Simulation summary

- rhombohedral Al₂AsSb (R3m, No. 160), biaxially strained by +1.6% in the (10-10) plane: MACE-MPA-0+D3(BJ) (machine-learned potential) minimum optical phonon frequency ω_min at the Γ point (imaginary modes negative) 60.67 cm^-1
- hexagonal Sc₂Ca₂CAs₂ (P-6m2, No. 187), +3.6% [0001] uniaxial strain, lateral dimensions fixed: PBE minimum optical phonon frequency ω_min at the Γ point (imaginary modes negative) 71.62 cm^-1
- monoclinic GaAsP₂Se₆ (P2₁, No. 4): PET-OMat-S (machine-learned potential) minimum optical phonon frequency ω_min at the Γ point (imaginary modes negative) 22.38 cm^-1
- tetragonal mercury zinc telluride Hg₃ZnTe₄ (P-4m2, No. 115), biaxially strained by -1.2% in the (001) plane: PET-OMAD-S (machine-learned potential) minimum optical phonon frequency ω_min at the Γ point (imaginary modes negative) 12.16 cm^-1
- tetragonal scandium indium nitride ScInN₂ (P4/mmm, No. 123), [100], [001] shear strain component = +1.12%: PBEsol minimum optical phonon frequency ω_min at the Γ point (imaginary modes negative) 150.1 cm^-1
- hexagonal MoSSe (P6₃mc, No. 186), +1.6% [1-100] uniaxial strain, lateral dimensions fixed: PET-OMat-S+D3(BJ) (machine-learned potential) minimum optical phonon frequency ω_min at the Γ point (imaginary modes negative) 25.75 cm^-1
- rhombohedral BiSbSeTe₂ (R3m, No. 160): PBEsol+D3(BJ) minimum optical phonon frequency ω_min at the Γ point (imaginary modes negative) 49.81 cm^-1
- rhombohedral strontium europium silicide Sr₃EuSi₈ (R32, No. 155): SevenNet-0 (machine-learned potential) minimum optical phonon frequency ω_min at the Γ point (imaginary modes negative) 25.15 cm^-1
- CuPt-ordered In2PAs (R3m): GFN1-xTB (tight binding) minimum optical phonon frequency ω_min at the Γ point (imaginary modes negative) 28.89 cm^-1
- trigonal BAlAsBi (P3m1, No. 156): PBEsol minimum optical phonon frequency ω_min at the Γ point (imaginary modes negative) 50.67 cm^-1
- cubic nickel disilicide (NiSi₂) (Fm-3m, No. 225), [001], [110] shear strain component = +2.25%: GFN1-xTB (tight binding) minimum optical phonon frequency ω_min at the Γ point (imaginary modes negative) 171.5 cm^-1
- orthorhombic ZnCdSeTe (Pmm2, No. 25), biaxially strained by -2% in the (001) plane: PET-MAD-S 1.6 (machine-learned potential) minimum optical phonon frequency ω_min at the Γ point (imaginary modes negative) 48.36 cm^-1